defect chalcopyrite Ga2HgS4 [I-4], wavelength: 2090
functional: at 2090 nm, r2SCAN carried to HSE06's gap by Miller's rule
highest phase-matchable effective SHG coefficient at 2090 nm: 14.57 pm/V
phase-matched figure of merit d_eff²/n³ at 2090 nm: 15.413 pm²/V²
powder d_eff (λ = 2090 nm): 16.30 pm/V
largest second-harmonic d coefficient for all-parallel polarisations at a fundamental wavelength of 2090 nm: 22.27 pm/V